{"compound": "Mg2NiCr3S8", "space_group": "R-3m", "method": "r2SCAN", "Ni–S nearest-neighbor distance [angstrom]": 2.37, "Cr–S nearest-neighbor distance [angstrom]": 2.41, "Mg–S nearest-neighbor distance [angstrom]": 2.41}
{"compound": "SrAgGe3", "space_group": "I4mm", "method": "r2SCAN", "calculated electronic band gap [eV]": 0.00}
{"compound": "Al5P3S3", "space_group": "Pmm2", "method": "r2SCAN", "average Al Bader charge [e]": 2.25, "average P Bader charge [e]": -2.19, "average S Bader charge [e]": -1.56}
{"compound": "Sr2BiGaTe5", "space_group": "Cmc21, No. 36", "method": "r2SCAN+rVV10", "formation energy from the elements [eV/atom]": -1.08}
{"compound": "LaNi2Al5", "space_group": "Immm", "method": "r2SCAN", "modulus of elasticity in shear [GPa]": 66.9, "elastic modulus (E) [GPa]": 165, "Poisson's ratio ν": 0.23, "ρ_calc [g/cc]": 4.78, "inverse volume compressibility [GPa]": 101, "elastic anisotropy index Aᵁ": 0.25}
{"compound": "Cs2Se3", "space_group": "Cmc21", "method": "r2SCAN+rVV10", "distance to the convex hull [meV/atom]": 0.0, "E_coh [eV/atom]": 2.95, "ρ_calc [g/cc]": 4.51}
{"compound": "C7H7NO3S", "space_group": "P-1", "method": "r2SCAN+rVV10 shifted to the HSE06 gap", "index of refraction at 32° to the b-axis for a wavelength of 589 nm": 1.59, "principal index of refraction at λ = 589 nm with vibration direction 48° from c": 1.98, "principal index of refraction at λ = 589 nm with vibration direction 42° from c": 2.23}
{"compound": "Cs2LiFeBr6", "space_group": "Fm-3m, No. 225", "method": "HSE06", "calculated electronic band gap [eV]": 2.31}
{"compound": "Li3Ni2OsO6", "space_group": "C2/m, No. 12", "method": "r2SCAN+U", "distance to the convex hull [meV/atom]": 1, "ρ_calc [g/cc]": 6.42, "formation energy per atom including spin-orbit coupling [eV/atom]": -1.664}
{"compound": "Ca2ScPuN4", "space_group": "P2/m, No. 10", "method": "r2SCAN", "Pu–N nearest-neighbor distance [angstrom]": 2.12, "Sc–N nearest-neighbor distance [angstrom]": 2.21, "Ca–N nearest-neighbor distance [angstrom]": 2.46}
{"compound": "TiCu5Sn2", "space_group": "P4/mmm, No. 123", "system": "119Sn Mössbauer spectrum", "method": "r2SCAN", "average Mössbauer isomer shift (IS) referenced to CaSnO3 or SnO2 [mm/s]": 1.41}
{"compound": "LiSn2As3", "space_group": "Cc", "method": "r2SCAN+rVV10", "5s orbital population per Sn atom (occupied states)": 1.3, "normalized first moment of the occupied Sn 5s projected density of states about the VBM [eV]": -7.96, "5p orbital population per Sn atom (occupied states)": 2.2, "4s orbital population per As atom (occupied states)": 1.6, "normalized first moment of the occupied As 4s projected density of states about the VBM [eV]": -10.56, "4p orbital population per As atom (occupied states)": 3.8}
{"compound": "VCr2", "space_group": "I4/mmm, No. 139", "method": "r2SCAN", "bulk modulus B [GPa]": 113}
{"compound": "LaMgRu2Ge2", "space_group": "P4mm, No. 99", "method": "r2SCAN", "average volume per atom [Å3/atom]": 20.0}
{"compound": "Mn4(C2O4)(PO4)2·2H2O", "space_group": "P21/c", "method": "r2SCAN+U+rVV10", "average Bader volume per Mn atom [Å³]": 10.5, "average Bader volume per H atom [Å³]": 1.8, "average Bader volume per C atom [Å³]": 5.2, "average Bader volume per P atom [Å³]": 2.8, "average Bader volume per O atom [Å³]": 15.4}
{"compound": "Ca2Au6Ge", "space_group": "P-3m1, No. 164", "method": "r2SCAN", "Ca-3d N(EF) per eV per Ca atom": 0.28, "Au-5d N(EF) per eV per Au atom": 0.074, "Ge-4s N(EF) per eV per Ge atom": 0.11, "Ge-4p N(EF) per eV per Ge atom": 0.43}